r²SCAN+rVV10 gives the reaction SbH3(g) → SbH2* + H* (dissociative adsorption; SbH2 goes to the Ga atom and H to the P atom) at two bonded surface atoms (bare Ga and bare P) on clean GaP(110) surface (1.25 nm² cell) a TS bond length of the new Sb-Ga bond of 2.69 Å, a TS bond length of the new H-P bond of 1.78 Å, a saddle-point distance R(Sb···H) of the bond broken in the reaction of 1.96 Å and a lower bound for the imaginary frequency ν‡ at the saddle point of 803 cm^-1.